{"formula": "BaCu2Si2O7", "sg": "Pnma", "xc": "r²SCAN+U", "electric field gradient V_zz at Ba [×10²¹ V/m²]": -6.63, "quadrupole asymmetry parameter for barium": 0.08, "absolute value of the nuclear quadrupole coupling constant of barium [MHz]": 37.8, "highest zero-field quadrupole resonance frequency of the Ba nuclei [MHz]": 18.9, "electric field gradient V_zz at Cu [×10²¹ V/m²]": -8.85, "quadrupole asymmetry parameter for copper": 0.33}